First-principles data

r2SCAN meta-GGA predicts that the nearest metal to an H on metal at an O vacancy holding one H (charge +1) in amorphous In-Ga-Zn oxide (In:Ga:Zn = 2:1:2) (remark: such values missed their lab check; a learned potential made the glass; some sites include a lasting rearrangement of the glass) has a mean absolute ⁶⁷Zn NQCC (C_Q) across 8 sites where that atom is Zn of 21.3 MHz, a minimum magnitude of the ⁶⁷Zn quadrupolar coupling constant C_Q over 8 sites where that atom is Zn of 16.3 MHz, a maximum magnitude of the ⁶⁷Zn quadrupolar coupling constant C_Q over 8 sites where that atom is Zn of 27.7 MHz, a 1σ scatter of absolute ⁶⁷Zn C_Q values over 8 sites occupied by Zn of 4.3 MHz, a mean abs(C_Q) of ⁷¹Ga for 9 sites with Ga as that atom of 15.3 MHz and a min abs(C_Q) of ⁷¹Ga for 9 sites with Ga as that atom of 7.0 MHz.
r2SCAN meta-GGA predicts that the nearest metal to an H on metal at an O vacancy holding one H (charge +1) in amorphous In-Ga-Zn-O (In:Ga:Zn = 1:3:2) (remark: such values missed their lab check; a learned potential made the glass) has a mean absolute ⁶⁷Zn NQCC (C_Q) across 4 sites where that atom is Zn of 20.8 MHz, a minimum magnitude of the ⁶⁷Zn quadrupolar coupling constant C_Q over 4 sites where that atom is Zn of 17.9 MHz, a maximum magnitude of the ⁶⁷Zn quadrupolar coupling constant C_Q over 4 sites where that atom is Zn of 23.0 MHz and a 1σ scatter of absolute ⁶⁷Zn C_Q values over 4 sites occupied by Zn of 2.2 MHz.